{"compound": "bare (0001)-oriented Ru", "system": "band of the C-C stretch of CH bonded to two C and Ru (mixed with the bend of CH bonded to two C and Ru; the highest in wavenumber of 4 such; 4 modes per cell) at the reacting site after the step RuCp2 → C10H9Ru* + H* (RuCp2 dissociates at a C-H bond of a ring), 1.0 nm² surface cell", "method": "r2SCAN+rVV10", "remark": "the product may have lower forms", "average length of the bonds undergoing the stretching vibration [Å]": 1.428, "Cartesian force constant of the bonded pair projected onto the bond axis [eV/Å²]": 27.8, "band composition (share of the assigned motion) [%]": 62}
{"compound": "TaBr5/Al3Ta(110) (Al termination, CH3CH(CH2)CH3 precoverage 3.6 nm⁻²)", "system": "supercell area of 1.4 nm²", "method": "rev-vdW-DF2", "remark": "this method missed its lab check on clean surfaces; it binds differently on the clean surface", "adsorption energy penalty vs. the clean surface (positive = weaker binding) [eV]": 1.91}
{"compound": "zinc selenide", "system": "Zn-site Rh (RhZn), each chemical potential set to the energy per atom of the pure element", "method": "HSE", "remark": "a hybrid suits this metal reservoir poorly; not checked against measurements", "formation energy ΔE_f with the Fermi level at the center of the bandgap [eV]": 2.01, "ground-state defect charge for E_F − E_V = E_g/2 [e]": 0.00, "ΔE_f(q = +1) with the Fermi energy at the VBM [eV]": 1.73, "ΔE_f(q = 0) with the Fermi energy at the VBM [eV]": 2.01, "ΔE_f(q = -1) with the Fermi energy at the VBM [eV]": 3.86}
{"compound": "amorphous ternary oxide containing indium and gallium in a mole ratio of 1 to 2", "system": "O atom (bonded to 3 Ga at 1.84 to 2.10 Å), undefected host, quenched structure no. 5", "method": "LAK on r2SCAN geometries", "remark": "such values missed their lab check; a learned potential made the glass", "¹⁷O quadrupolar coupling constant C_Q [MHz]": 4.98}
{"compound": "hexagonal lanthanum oxide", "space_group": "P-3m1", "system": "La-site Cu (CuLa), M_tot = 1 μ_B at q = +1, M_tot = 0 μ_B at q = 0", "method": "HISS", "remark": "it has rearranged away from the named sites; the same atoms are lower as another defect; the host also self-traps holes; from an extrapolated curve; such barriers missed their lab check, and real ones can be far lower", "classical h⁺ capture barrier (CCD curve crossing, q_initial = 0) [eV]": 0.00}
{"compound": "amorphous oxide with a metal composition of In:Ga:Zn = 2:1:2", "system": "O atom (bonded to 2 In and 1 Zn; 3.13 Å from the defect) at an O vacancy (charge 0; the missing O was bonded to 1 In, 1 Ga and 1 Zn; nearest metals Ga at 1.7 Å, Zn at 1.8 Å, Zn at 2.6 Å, In at 2.9 Å and Ga at 3.7 Å)", "method": "r²SCAN", "remark": "not checked against measurements; a learned potential made the glass; with the core hole its sign may differ", "O 1s binding energy shift without final-state effects, relative to the O average in the defect-free film [eV]": -0.46, "ΔE_B(O 1s, initial state) with respect to the same site in the defect-free cell [eV]": -0.17}
{"compound": "amorphous oxide with a metal composition of In:Ga:Zn = 1:4:1", "system": "O atom (neighbours Ga at 1.84 Å (which has 4 O), In at 2.05 Å (5 O), Zn at 2.06 Å (5 O)), defect-free cell from quench 6, reconstructed into a lower-energy geometry, 1 eV spectral smearing, energy scale anchored to the experimental peak of ZnO", "method": "LAK with a full core hole on r2SCAN geometries", "remark": "not checked against measurements; a learned potential made the glass", "σ_peak (O K-edge absorption, 1st of 3 peaks) [Mb]": 0.99, "O K-edge XANES peak height (absolute cross section, 2nd of 3 peaks) [Mb]": 0.57, "σ_peak (O K-edge XAS, peak 3 of 3) [Mb]": 0.52}
{"compound": "MoO2Cl2* → MoO2Cl* + Cl* on the Si-terminated Mo3Si(110) surface with 7.4 CH3/nm² preadsorbed", "system": "supercell area of 1.35 nm²", "method": "harmonic transition-state theory on r2SCAN+rVV10//rev-vdW-DF2", "remark": "the same calculation in rev-vdW-DF2 missed its lab check on clean surfaces' barriers; the surface itself rearranges; the layer rearranges into a higher form than its reference, and a lower one may exist; the layer has a lower arrangement that the search missed; the saddle has no imaginary mode on a rigid slab; may be too fast, as any rise to the separated fragments isn't counted", "decadic logarithm of the forward rate coefficient in s⁻¹ at 200 °C": 3.8, "decadic logarithm of the forward rate coefficient in s⁻¹ at 300 °C": 5.4, "decadic logarithm of the forward rate coefficient in s⁻¹ at 400 °C": 6.5}
{"compound": "molybdenum monocarbide", "space_group": "P-6m2", "system": "K diffusion via vacancies, occupying the Mo lattice site, associated with a missing Mo atom", "method": "RPBE on r2SCAN geometries", "remark": "not checked against measurements; the host rearranges differently round the pair and the lone vacancy", "solute–vacancy binding energy (positive = attractive) [eV]": 3.17}
{"compound": "gaseous GeFCl2", "system": "name: dichlorofluorogermyl radical", "method": "binary-encounter-Bethe (BEB) theory on G0W0 levels//ωB97X-D3(BJ)", "remark": "not checked against measurements", "Maxwell-averaged electron ionisation rate coefficient ⟨σv⟩ at T_e = 2 eV [m³/s]": 1.5e-16, "Maxwell-averaged electron ionisation rate coefficient ⟨σv⟩ at T_e = 3 eV [m³/s]": 1.6e-15, "Maxwell-averaged electron ionisation rate coefficient ⟨σv⟩ at T_e = 5 eV [m³/s]": 1.2e-14, "Maxwell-averaged electron ionisation rate coefficient ⟨σv⟩ at T_e = 10 eV [m³/s]": 6.9e-14}
{"compound": "YAl3N4", "space_group": "Cm", "system": "B at an interstitial site (B_i), chemically ordered alloy", "method": "HSE", "remark": "a lower state may be missing; the guest may have taken a host atom's site; a charge may not be stable; this method missed its lab check on levels", "zero-phonon energy for hole capture at a centre of charge +2 [eV]": 2.53, "structural relaxation energy after a defect of charge +2 captures a hole [eV]": 0.78, "mean phonon energy E_ph for capture of a hole by the +2 charge state [meV]": 64, "Huang–Rhys factor S (lower bound, hole capture, q = +2)": 12.2, "classical barrier ΔE_b for non-radiative hole capture in the +2 charge state [eV]": 0.99, "peak emission energy E_em for hole capture at charge +2 (if radiative) [eV]": 1.76}
{"compound": "rutile titanium dioxide", "space_group": "P42/mnm", "system": "Ti-site Rh (RhTi), charge +1, spin 1, about Cs symmetry, nucleus: Ti with 6 O at 1.92 to 2.04 Å, 2.99 Å from the atom with the most spin, mean of 2 alike", "method": "HSE", "remark": "hardly checked against measurements for such a metal", "principal value of A(⁴⁷Ti) with the smallest magnitude [MHz]": 0.22, "⁴⁷Ti principal hyperfine coupling constant (intermediate in magnitude) [MHz]": 0.66, "largest-magnitude principal value of the ⁴⁷Ti hyperfine tensor [MHz]": 0.68, "core spin-polarisation contribution to the ⁴⁷Ti Fermi contact term [MHz]": -0.22}
{"compound": "amorphous Ga2O3", "system": "O atom (bonded to 3 Ga; 3.84 Å from the defect) at an O vacancy holding two H (charge 0; as two H on metals; the missing O was bonded to 3 Ga; nearest metals Ga at 1.9 Å, Ga at 2.2 Å, Ga at 2.6 Å, Ga at 2.7 Å and Ga at 2.9 Å)", "method": "r²SCAN", "remark": "such values missed their lab check; a learned potential made the glass", "¹⁷O quadrupolar coupling constant C_Q [MHz]": 5.34, "η (EFG)": 0.17}
{"compound": "the first intermediate in the aqueous cleavage of the Si-Si bond of SiHF-Si on an edge of a ten-atom cage cut from silicon and capped with H, as on a (100) face (a cluster model of silicon) by NH2O⁻", "system": "3 further explicit waters, etchant at 1 mol/L, associative path; at this point: adduct", "method": "ωB97M-V/SMD//B3LYP-D4", "bond order (Wiberg) of the Si–Si linkage to the departing fragment": 0.91, "IAO partial charge of the central Si [e]": 0.82, "leaving Si atom charge (IAO) [e]": -0.01, "Si–O Wiberg index for the newly created bond": 0.47}
{"compound": "single Nb atom adsorbed on clean InAs(110)", "method": "HSE06+D3(BJ)//r2SCAN+rVV10", "remark": "the same calculation in r2SCAN+rVV10 missed its lab check on metal adatoms; the adatom is metastable, as it's lower once it enters or rearranges the surface; it lies within the top layers, so is no ordinary adatom; functionals disagree on its spin", "E_ad, free-atom reference (negative for exothermic adsorption) [eV]": -3.673}
{"compound": "InAl3As4", "space_group": "P-43m", "system": "In-site Co (CoIn), chemically ordered alloy", "method": "r²SCAN", "shortest Co–As separation, defect charge +1 [Å]": 2.34, "distance of the Co atom from the lattice site, charge +1 [Å]": 0.03, "shortest Co–As separation, defect charge -1 [Å]": 2.40, "distance of the Co atom from the lattice site, charge -1 [Å]": 0.00}
{"compound": "wurtzite AlN", "space_group": "P63mc", "system": "Si on Al's site next to Y on Al's site, charge 0, spin 1/2, about C1 symmetry, nucleus: Y with 5 N at 2.15 to 2.92 Å, part of the defect, 2.96 Å from the atom with the most spin", "method": "HSE", "remark": "the isotropic part lacks core polarization", "A_iso(⁸⁹Y) [MHz]": -28.5, "⁸⁹Y dipolar hyperfine coupling constant T (A∥ = A_iso + 2T) [MHz]": -10.2}
{"compound": "RuF5* → RuF4* + F* on the Al-terminated RuAl(100) surface with 4.7 C2H5/nm² preadsorbed", "system": "supercell area of 1.07 nm²", "method": "harmonic transition-state theory on r2SCAN+rVV10//rev-vdW-DF2", "remark": "the same calculation in rev-vdW-DF2 missed its lab check on clean surfaces' barriers; the layer rearranges into a higher form than its reference, and a lower one may exist; it may split as it lands; may be too fast, as any rise to the separated fragments isn't counted", "decadic logarithm of the forward rate coefficient in s⁻¹ at 200 °C": 2.8, "decadic logarithm of the forward rate coefficient in s⁻¹ at 300 °C": 4.6, "decadic logarithm of the forward rate coefficient in s⁻¹ at 400 °C": 6.0}
{"compound": "β-silicon nitride", "system": "Si-H pair (Si_N–H_i), N sublattice position coordinated by 3 Si atoms, mean separation 1.74 Å, total spin magnetization 1 μB (charge state -1), 0 μB (charge state -2), metastable state of the -2 defect", "method": "HISS + one-dimensional multiphonon theory with HSE06 coupling", "remark": "one charge is never the lowest (negative U); the pair isn't bound at some charges; depends on where the coupling is taken; such values missed their lab check badly, and real capture can be far faster", "electron trapping cross-section at room temperature, direct multiphonon mechanism, trap charge -1 before capture [cm²]": 8.2e-18}
{"compound": "tungsten", "space_group": "Im-3m", "system": "ordered alloy with Zn substituting for 1 of 16 W atoms, W15Zn cell in Pm-3m, no net charge, uniaxial-stress tension in [100], other stress components zero", "method": "GGA-PBEsol", "tensile stress (true) at 1% extension [GPa]": 3.62, "tensile stress (true) at 2.5% extension [GPa]": 8.58, "tensile stress (true) at 5% extension [GPa]": 15.5, "tensile stress (true) at 7.5% extension [GPa]": 20.5, "tensile stress (true) at 10% extension [GPa]": 23.0, "tensile stress (true) at 12.5% extension [GPa]": 23.8}
{"compound": "hydroxylated α-cristobalite SiO2(101) (single silanols, 4.9 OH/nm²)", "system": "N atom (in C6H17N3Zr; bonded to 2 C and Zr; accepting an H bond from O) of the adsorbed product of the step O-Zr(NMe2)3* + O → O-Zr(NMe2)2(NMeCH2)* + OH (earlier: Zr(NMe2)4 binds at O-H and loses NMe2 as HNMe2), surface coverage 0.61 nm⁻²", "method": "HSE06 ΔSCF on r2SCAN+rVV10 geometries", "remark": "its lab check passed, but had no case like this; the product may have lower forms", "N 1s core-level binding energy (CLBE, from the surface's pre-adsorption vacuum level, aligned to one measured peak) [eV]": 403.74}
{"compound": "HfB2", "space_group": "P6/mmm", "system": "Ti on Hf's site, rich limits set by the pure elements or spontaneous vacancies, ignoring other compounds", "method": "optB86b-vdW on r2SCAN geometries", "remark": "not checked against measurements; may not be converged with the cell's size", "heat of solution of bulk titanium at the Hf-rich limit [eV]": 0.10, "heat of solution of bulk titanium at the B-rich limit [eV]": -3.02}
{"compound": "substitutional N on the O site in amorphous In-Ga-O (In:Ga = 1:5)", "system": "at an O site with original bond lengths of 1.86 and 1.89 Å (Ga–O) and 2.08 Å (In–O)", "method": "DD-PBE0", "remark": "a learned potential made the glass; not checked against measurements, and a related check on crystals missed; a single hole may be bound too weakly; one site in one model; includes a lasting rearrangement of the glass", "(+/0) level's depth below the conduction band minimum [eV]": 2.84, "(+/0) level relative to the valence band maximum [eV]": 1.59}
{"compound": "amorphous In-Zn oxide (In:Zn = 1:3)", "system": "O atom (bonded to 1 In and 3 Zn; to 4 Zn without the defect; 3.83 Å from the defect) at an O vacancy holding one H (charge -1; as H on metal; the missing O was bonded to 3 In and 1 Zn; nearest metals Zn at 1.8 Å, In at 1.9 Å, Zn at 2.0 Å, In at 2.8 Å and In at 3.7 Å)", "method": "HSE06 on r2SCAN geometries", "remark": "such values missed their lab check; a learned potential made the glass; it may ionize in a larger cell; metals trap two of the electrons, and in HSE06 such forms are almost never as stable as charge +1; includes a lasting rearrangement of the glass", "¹⁷O quadrupolar coupling constant C_Q [MHz]": 1.89}